Computed values

* NbAl3 (#139), P trapped at a vacancy of Al, lowest-energy Al site, P coordinated by 8 Al and 4 Nb: r2SCAN+rVV10 on rescaled r2SCAN geometries (remark: not checked against measurements; includes the vacancy's move to another kind of site) binding energy of interstitial P to the vacancy (positive if they attract, without zero-point energy) 5.95 eV, binding energy of interstitial P to the vacancy (positive if they attract, with zero-point energy from r2SCAN) 5.98 eV
* CoSi2 (#225), P trapped at a vacancy of Si, 4 Co and 6 Si around the phosphorus atom: DFT (r2SCAN) (remark: not checked against measurements) binding energy of interstitial P to the vacancy (positive if they attract, without zero-point energy) 3.51 eV, binding energy of interstitial P to the vacancy (positive if they attract, with zero-point energy) 3.51 eV
* MoN (#62), P trapped at a vacancy of Mo, P in 3-fold N coordination: DFT (r2SCAN) (remark: not checked against measurements; the small cell strains the interstitial, raising its energy) binding energy of interstitial P to the vacancy (positive if they attract, without zero-point energy) 1.89 eV, binding energy of interstitial P to the vacancy (positive if they attract, with zero-point energy) 1.91 eV
* Pd (#225), P trapped at a vacancy, P in 8-fold Pd coordination: PBEsol on rescaled r2SCAN geometries (remark: not checked against measurements; run without spin, though r2SCAN would give the crystal moments) binding energy of interstitial P to the vacancy (positive if they attract, without zero-point energy) 1.54 eV, binding energy of interstitial P to the vacancy (positive if they attract, with zero-point energy from r2SCAN) 1.59 eV
* Mo3Si (#223), P trapped at a vacancy of Mo, 6 Mo and 3 Si around the phosphorus atom: PBEsol on rescaled r2SCAN geometries (remark: not checked against measurements) binding energy of interstitial P to the vacancy (positive if they attract, without zero-point energy) 6.48 eV, binding energy of interstitial P to the vacancy (positive if they attract, with zero-point energy from r2SCAN) 6.50 eV